First-principles data

crystal  case  method  remark  result
AlHF<sub>2</sub>* → AlHF* + F* on Ru(0001)  -  rev-vdW-DF2  this method puts whole depositions too far uphill  reaction energy at infinite separation of the adsorbed species 0.84 eV
TiN(111) covered by a complete O layer continuing the N sublattice, with H on one third of the O atoms  reaction O-H* + MoOCl4 → O-MoOCl3* + HCl, surface cell area 0.93 nm²  r²SCAN+rVV10  not checked against measurements  adsorbed-product state energy with respect to the isolated reactants -1.59 eV; reaction energy to the fully separated products, referenced to the separated reactants -1.14 eV; E<sub>des</sub> of the gaseous product 0.45 eV
reaction Ir(EtCp)(cod)* → Ir(cyclo[C(CHCH3)CHCHCHCH])(cod)* + H* on Si-terminated IrSi(011) (axes b < a < c)  cod: 1,5-cyclooctadiene  r²SCAN+rVV10//rev-vdW-DF2  this method puts whole depositions too far uphill  reaction energy at infinite separation of the adsorbed species -1.54 eV
a-SiO<sub>2</sub> with an OH site density of 4.1 sites/nm²  reaction O-H* + SiH3(NiPr2) → O-SiH2(NiPr2)* + H2 (SiH3(NiPr2) = (diisopropylamino)silane), surface cell area 1.45 nm²  r²SCAN+rVV10  not checked against measurements; one patch of a glass that a learned potential made; the gaseous product is hardly bound there; the slab has a lower form  adsorbed-product state energy with respect to the isolated reactants -1.38 eV
bare W(110)  reaction Hf(NMe2)4 → C8H23HfN4* + H* (by C-H scission; Hf(NMe2)4 = tetrakis(dimethylamido)hafnium) at a full inhibitor layer of (dimethylamino)trimethylsilane (bound by SiMe3(NMe2) → SiC5H14N* + ½ H2; 2.0 per nm²), 1.48 nm² cell  rev-vdW-DF2//r²SCAN+rVV10  not checked against measurements; the inhibitors move aside, over an unknown barrier  adsorbed-product state energy with respect to the isolated reactants -0.10 eV
H-passivated Si(100)-2×1 with each dimer atom bonded to one H  reaction Si-H* + RuO4 → Si-(RuO4·H)*, surface cell area 1.18 nm²  r²SCAN+rVV10  not checked against measurements  ΔE<sub>rxn</sub> (separated reactants → adsorbed products, surface annealed) -3.10 eV
AlH(N(CH<sub>3</sub>)<sub>3</sub>)* dissociation to Al(N(CH<sub>3</sub>)<sub>3</sub>)* and H* on the Mo(110) surface  -  rev-vdW-DF2  this method puts whole depositions too far uphill  reaction energy at infinite separation of the adsorbed species -0.20 eV
Si(001)-2×1 surface with a single subsurface Ge atom beneath the reactive site, otherwise clean  reaction SiH2Cl* → SiH2* + Cl* (decomposition of an adsorbed fragment; the group's Cl moves to a surface Si atom that is three or more bonds from its site, and its Si atom bonds to a surface Si atom that is two bonds from its site) at the two atoms of one dimer (Si-SiH2Cl and Si-Cl), 2.36 nm² supercell  RPBE//r²SCAN+rVV10  not checked against measurements  reaction energy for forming the product at the most favourable site found -0.72 eV
the reaction OBO* → BO* + O* on Rh(111)  -  rev-vdW-DF2  not checked against measurements  reaction energy at infinite separation of the adsorbed species 0.48 eV
CH<sub>3</sub>I(ads) → CH<sub>3</sub>(ads) + I(ads) on Si-terminated C54-phase TiSi<sub>2</sub>(111)  -  RPBE//rev-vdW-DF2  not checked against measurements  reaction energy at infinite separation of the adsorbed species -1.10 eV
N(CH<sub>3</sub>)<sub>3</sub>* → CH<sub>3</sub>N(CH<sub>2</sub>)CH<sub>3</sub>* + H* on Ir(111)  -  optB88-vdW//rev-vdW-DF2  not checked against measurements  reaction energy at infinite separation of the adsorbed species -0.23 eV
surface reaction ScBr<sub>3</sub>* + AlI<sub>2</sub>* ⟶ AlBrI<sub>2</sub>* + ScBr<sub>2</sub>* on the Al/Sc-terminated Al<sub>3</sub>Sc(111) slab  -  r²SCAN+rVV10//rev-vdW-DF2  this method puts whole depositions too far uphill  reaction energy at infinite separation of the adsorbed species 0.75 eV
*Mo(NH)F<sub>5</sub> → *Mo(HF)NF<sub>4</sub> on β-Mo<sub>2</sub>N(001) (Mo/N termination)  -  r²SCAN+rVV10//rev-vdW-DF2  this method puts whole depositions too far uphill; may include the slab's own magnetism  reaction energy at infinite separation of the adsorbed species 0.65 eV
a-Ta<sub>2</sub>O<sub>5</sub> with an OH site density of 4.7 sites/nm²  reaction Hf(NMe2)4 → HfC8H24N4(H2)* (in which the surface's O-H bond parts, with what it took from the surface in brackets; Hf(NMe2)4 = tetrakis(dimethylamido)hafnium), surface cell area 1.27 nm²  r²SCAN+rVV10  not checked against measurements; one patch of a glass that a learned potential made; the slab has a lower form  adsorbed-product state energy with respect to the isolated reactants -3.14 eV
clean CoSi<sub>2</sub>(111) surface with Si-Co-Si trilayer termination  reaction SiMe3(NMe2) → C5H14NSi* + H* (by C-H scission; SiMe3(NMe2) = (dimethylamino)trimethylsilane), surface cell area 1.10 nm²  rev-vdW-DF2//r²SCAN+rVV10  not checked against measurements  adsorbed-product state energy with respect to the isolated reactants -0.80 eV